compound & symmetry & case & experiment & functional & remark & surface energy γ [J/m2] \\
\hline
KLaSSe(11$\bar{2}$0) & R3m & 10.8 Å slab & - & PET-MAD-S 1.6 (machine-learned potential) & - & 0.73 \\
NbPt2 & I4/mmm & (110) surface, 9.6 Å film & - & r2SCAN & - & 1.83 \\
hafnium palladium arsenide HfPdAs & P$\bar{6}$2m & (10$\bar{1}$0) surface, 5.7 Å slab & - & PBEsol & - & 1.78 \\
InAl2P2Sb & P3m1 & (11-20) surface, 6.1 Å film & - & PBEsol & - & 0.60 \\
intermetallic In$_2$Al(001) & C2/c & 13.3 Å slab & - & WC & doubtful: it includes the strain energy of another functional's geometry & 0.60 \\
bct Sn & I4/mmm & (101) surface, 10.3 Å film & Sn (I41/amd): mean surface energy = 0.685 J/m² (at the melting point) & PBEsol & - & 0.47 \\
ilmenite-type ZnSnO3 & R-3 & (0001) surface, 18.7 Å film & - & MACE-MPA-0 (machine-learned potential) & - & 0.47 \\
intermetallic Zr$_2$TaRh(110) & P4/mmm & 9.3 Å slab & - & vdW-DF3-opt2 & doubtful: it includes the strain energy of another functional's geometry & 2.06 \\
intermetallic BaPtAl$_2$(001) & Cmcm & 3.7 Å slab & - & r2SCAN+SOC & - & 1.08 \\
Cu4Zn3Al2 & P-3m1 & (10-10) surface, 7.2 Å film & - & PBEsol & doubtful: the cells may differ in a second way, such as a distortion that only some of them made, so their differences needn't come from the stated change & 1.23 \\
hexagonal close-packed Ba(10$\bar{1}$0) & - & 11.3 Å slab & - & MACE-MPA-0 (machine-learned potential) & - & 0.26 \\
intermetallic AuAgIn(110) & I4mm & 10.1 Å slab & - & SevenNet-l3i5 (machine-learned potential) & - & 0.36 \\
ruthenium boride RuB$_2$ & Pmmn & (100) surface, 7.1 Å slab & - & WC & doubtful: it includes the strain energy of another functional's geometry & 2.88 \\
ordered Mg$_{0.5}$Zn$_{0.5}$O(100) & Pmma & 6.4 Å slab & - & vdW-DF2 & doubtful: it includes the strain energy of another functional's geometry & 0.64 \\
radium cadmium antimonide RaCd$_2$Sb$_2$ & P$\bar{3}$m1 & (10$\bar{1}$1) surface, 11.1 Å slab & - & r2SCAN+SOC & doubtful: it includes the strain energy of another functional's geometry & 0.30 \\
intermetallic Mg$_3$PdZn(001) & C2/m & 11.3 Å slab & - & HSEsol & doubtful: it includes the strain energy of another functional's geometry & 1.17 \\
tin arsenide SnAs & P6$_3$/mmc & (10$\bar{1}$0) surface, 13.7 Å slab & - & PBEsol & - & 0.55 \\
intermetallic La$_2$Zr$_3$Zn$_2$(11$\bar{2}$0) & R3m & 5.1 Å slab & - & r2SCAN & - & 1.13 \\
Sc3Cu & Pnma & (100) surface, 9.2 Å film & - & r2SCAN+D3(BJ)-ATM & - & 1.55 \\
Ga(010) & Cmcm & 12.0 Å slab & Ga (Cmce): mean surface energy = 0.77 J/m² (293 K) & MACE-MPA-0 (machine-learned potential) & - & 0.49 \\
Cu3In & I4/mmm & (100) surface, 7.6 Å film & - & PBEsol & - & 1.40 \\
platinum germanide Pt$_8$Ge & I4/mmm & (001) surface, 4.0 Å slab & - & MACE-MPA-0 (machine-learned potential) & - & 1.70 \\
nickel germanide NiGe$_4$ & P4/nbm & (001) surface, 10.4 Å slab & - & PET-OMat-S (machine-learned potential) & - & 0.55 \\
Mg2ScZn & I4/mmm & (100) surface, 11.3 Å film & - & MACE-MPA-0 (machine-learned potential) & - & 0.97 \\
Mg5Rh6Te & Cmmm & (010) surface, 19.7 Å film & - & PET-OMat-S (machine-learned potential) & - & 1.49 \\
intermetallic PdNiSn$_4$(101) & P4/mmm & 7.3 Å slab & - & HISS & doubtful: it includes the strain energy of another functional's geometry & 0.66 \\
platinum palladium germanide Pt$_2$PdGe$_4$ & R$\bar{3}$m & (11$\bar{2}$0) surface, 4.0 Å slab & - & r2SCAN+SOC & doubtful: it includes the strain energy of another functional's geometry & 0.91 \\
PtSeTe & P3m1 & (11-20) surface, 5.9 Å film & - & r2SCAN+SOC & doubtful: it includes the strain energy of another functional's geometry & 0.79 \\
bismuth tantalum oxide BiTaO$_4$ & Cm & (010) surface, 7.9 Å slab & - & TM & doubtful: it includes the strain energy of another functional's geometry & 0.60 \\
cesium lutetium telluride CsLuTe$_2$ & R$\bar{3}$m & (11$\bar{2}$0) surface, 4.4 Å slab & - & PET-OMAD-S (machine-learned potential) & - & 0.20 \\
Ca4AgCuN2 & Amm2 & (110) surface, 4.3 Å film & - & MACE-MPA-0 (machine-learned potential) & - & 1.05 \\
V2CuGa & P21/m & (010) surface, 9.4 Å film & - & PBEsol & - & 2.18 \\